Task: estimate the DFT-HSE06 result for Bi2BrO4Pr (space group P4/mmm, No. 123) (remark: 4f levels left out).
Answer: calculated band gap 2.14 eV

Q: What does DFT-r2SCAN give for the (0001) surface of Ba3ZnRu2O9 (space group P63/mmc)?
A: The hydrogen adsorption energy calculated with the r²SCAN functional is -0.93 eV.

Task: estimate the BEEF-vdW, on RPBE's structures result for Bi3CuZr5 (10-10) (space group P63/mcm, No. 193).
Answer: H adsorption energy (BEEF-vdW) -0.95 eV

Q: What does the study of doping limits (r2SCAN+rVV10, against HSE06's band edges) give for chalcopyrite ZnSnP2 (space group I-42d)?
A: The n-type pinning energy below the CBM is 0.29 eV and the Fermi-level limit for hole doping, measured upward from the top of the valence band is -0.02 eV.